{"compound": "defect chalcopyrite ZnGa2S4", "space_group": "I-4", "system": "-1% uniaxial strain along [100]", "method": "GLLB-SC", "computed direct band gap [eV]": 3.966}